Calculated properties

compound	symmetry	theory	remark	energy relative to the composition-weighted average of CoPdSb2 and CoAgSb2 in their P-3m1 forms [meV per atom]
Co3Ag2PdSb6	R-3	optB86b-vdW	doubtful: it includes the strain energy of another functional's geometry	7.150